DFT results

pyrite-type PtP2 in No. 205 by DFT (PBEsol) → enthalpy of formation -0.79 eV/atom
Nb3MoN4 in No. 221 by MACE-MPA-0 (machine-learned potential) → enthalpy of formation -0.71 eV/atom
La6AlPb in No. 123 by DFT (PBEsol) → enthalpy of formation -0.31 eV/atom
kesterite-type Cu2ZnGeSe4 by DFT (PBE) (remark: doubtful: it includes the strain energy of another functional's geometry) → enthalpy of formation -0.27 eV/atom